First-principles data

* AgHfGe2 (space group P4/nmm): PET-MAD-S 1.6 (machine-learned potential) shear modulus (Hill average) 55.89 GPa, Young's modulus (Hill average) 144.6 GPa, elastic constant C11 195.7 GPa, elastic constant C12 119.5 GPa, elastic constant C13 71.18 GPa, elastic constant C33 158.0 GPa
* Ga3NiPdPtZr3 (space group P-62m): MACE-MPA-0 (machine-learned potential) shear modulus (Hill average) 46.88 GPa, Young's modulus (Hill average) 126.1 GPa, elastic constant C11 207.6 GPa, elastic constant C12 96.59 GPa, elastic constant C13 121.0 GPa, elastic constant C33 143.1 GPa
* AuK5P2 (space group R-3m): MACE-MPA-0 (machine-learned potential) shear modulus (Hill average) 8.43 GPa, Young's modulus (Hill average) 22.36 GPa, elastic constant C11 37.40 GPa, elastic constant C12 18.32 GPa, elastic constant C13 8.18 GPa, elastic constant C33 48.49 GPa
* Sb2MoO6 (space group Aea2): PET-OMat-S (machine-learned potential) shear modulus (Hill average) 22.35 GPa, Young's modulus (Hill average) 52.18 GPa, Poisson's ratio (Hill average) 0.167, longitudinal speed of sound in a polycrystal 3.240 km/s, transverse speed of sound in a polycrystal 2.048 km/s, elastic Debye temperature 271.6 K
* Al3NiLa3Ge2 (space group P-62m): MACE-MPA-0 (machine-learned potential) shear modulus (Hill average) 33.91 GPa, Young's modulus (Hill average) 87.14 GPa, elastic constant C11 82.96 GPa, elastic constant C12 50.89 GPa, elastic constant C13 52.52 GPa, elastic constant C33 151.9 GPa
* SnAl4Ca5 (space group P4/mmm): MACE-MPA-0 (machine-learned potential) shear modulus (Hill average) 26.98 GPa, Young's modulus (Hill average) 64.97 GPa, elastic constant C11 55.56 GPa, elastic constant C12 24.43 GPa, elastic constant C13 28.41 GPa, elastic constant C33 55.78 GPa
* LiCaAs (space group P-6m2): LDA shear modulus (Hill average) 32.47 GPa, Young's modulus (Hill average) 79.91 GPa, elastic constant C11 113.5 GPa, elastic constant C12 31.87 GPa, elastic constant C13 14.16 GPa
* Ag2SbAlTe4 (space group C2): PET-OMat-S (machine-learned potential) shear modulus (Hill average) 6.93 GPa, Young's modulus (Hill average) 19.58 GPa, Poisson's ratio (Hill average) 0.412, longitudinal speed of sound in a polycrystal 2.982 km/s, transverse speed of sound in a polycrystal 1.152 km/s, elastic Debye temperature 119.2 K